DFT results

Task: estimate the DFT-HSE06 result for Fe substituting for Co in LaRh2CoB (P2/m) (1 in 6) (remark: doubtful: the cells may differ in a second way, such as a distortion that only some of them made, so their differences needn't come from the stated change).
Answer: density of states within about 0.4 eV of the Fermi level 0.272 states/eV per atom, spin polarisation near the Fermi level -9.04 %, net spin moment of the cell 11.55 μB and largest spin moment on one atom 2.615 μB